Simulation summary

compound  symmetry  system  method  remark  result
H interstitial in amorphous InGaZnO4  -  N = 168 atoms, sample 8  HISS + transition-state theory with r2SCAN prefactors  a learned potential made the glass; the activation energy is too high, to judge by measurements; corrected for the glass's own relaxation  log10 of the diffusivity's Arrhenius prefactor in cm²/s (charge +1, 100 to 400 °C) -2.0
amorphous indium gallium zinc oxide with an atomic ratio of In:Ga:Zn = 2:1:3  -  In atom (bonded to 5 O; 2.60 Å from the defect) at two interstitial H from a split H2 (charge 0; as one H on metal and a hydroxyl; the metals nearest to either H are Zn at 1.7 Å, Zn at 1.8 Å, Zn at 2.2 Å, In at 2.6 Å and In at 2.8 Å)  r2SCAN meta-GGA  such values missed their lab check, which had only other elements; a learned potential made the glass  quadrupole coupling C_Q of ¹¹⁵In -208 MHz; field-gradient asymmetry η 0.85
amorphous In-Zn-O with In:Zn = 2:1  -  In atom (neighbours O at 2.05, 2.12, 2.14, 2.27 and 2.45 Å; H at 1.87 Å; nearest metal Zn at 3.25 Å; 1.87 Å from the defect) at an O vacancy holding two H (charge +2; as one H on metal and a hydroxyl; the missing O was bonded to 4 In; nearest metals In at 1.9 Å, In at 2.0 Å, In at 2.4 Å, In at 2.6 Å and In at 3.3 Å)  HSE06 on r2SCAN geometries  such values missed their lab check, which had only other elements; a learned potential made the glass; includes a lasting rearrangement of the glass  quadrupole coupling C_Q of ¹¹⁵In -225 MHz; field-gradient asymmetry η 0.43
TiN  Fm-3m  ordered alloy with W on 1 of 8 Ti sites, neutral Ti7WN8 cell of symmetry Fm-3m  r2SCAN meta-GGA  -  mean lattice constant a (of the host's cell) 4.241 Å